Simulation summary

crystal; system; theory; remark; optical (conductivity) effective mass of holes [mₑ]; bare plasma energy [eV]
SiC (polytype 3C, space group F-43m, dopant B, Si-site dopant occupancy 3.12%, concentration 1.5×10²¹ cm⁻³); periodic array of neutral dopants, at the undoped r2SCAN lattice, no spin-orbit coupling; r²SCAN; the same calculation in HSE06 missed its lab check; 0.711; 1.71